Simulation summary

Ag2HgGeTe4 (I-4, No. 82), +1.5% biaxial strain in the (001) plane, other dimensions held by SG4 → wavenumber of the lowest-lying optical phonon at the Brillouin zone centre (negative if imaginary) 23.49 cm-1
NbOIBr2 (C2, No. 5) by DFT (LDA) → theoretical smallest valence-to-conduction band gap at the same k-point 1.208 eV